Calculated properties

When one impact of a neutral 25 eV H atom on WSe₂ (monolayer) (incidence along the surface normal, lateral distance 0.51 Å to an Se at the top and 1.48 Å to a W 1.7 Å below the top, slab temperature 0 K) is calculated with r²SCAN molecular dynamics (remark: the pseudopotentials make the closest collision's repulsion too low; one trajectory, not a mean), the max. H depth relative to the highest host atom (positive below, negative above) is -0.21 angstrom, the distance of closest approach between the projectile and any Se atom is 0.74 angstrom, the distance of closest approach between the projectile and any W atom is 2.17 angstrom, the highest single-atom selenium recoil energy in the target is 1.12 eV and the highest single-atom tungsten recoil energy in the target is 0.19 eV.